magnesium cadmium sulfide (MgCd4S5) [I-4, #82], Li at the Cd position
functional: HSE06
(+/-) thermodynamic transition level above the valence band edge: 0.61 eV
(+/-) thermodynamic transition level below the conduction band edge: 1.97 eV

strontium cobalt nitride (Sr5Co2N4) [P4/ncc, #130], (001) slab, 4 Sr termination above 4 N
functional: r²SCAN
remark: The ionisation energy lies outside the usual range, so it may be wrong
outward relaxation of surface Sr atoms relative to the slab center: 0.07 Å

β-Al9Mn3Si, neutral Mn vacancy, at the Mn-rich extreme
functional: r²SCAN
formation energy E_f: 1.50 eV

gamma2-Al8Cr5, (02-21) slab, Cr termination above CrAl2
functional: r²SCAN
workfunction: 4.08 eV